Sn2Se3S (space group Pmn2_1) by r2SCAN+rVV10 → bulk modulus K 33 GPa